Calculated properties

| Compound | Symmetry | measured | Theory | Calculated electronic band gap [eV] |
|---|---|---|---|---|
| W2TaMo3 | P4mm | - | TM | 0.00 |
| Ir | R-3m | Ir (fcc, Fm-3m): band gap 0 eV (a metal, no gap) | rMGGAC | 0.00 |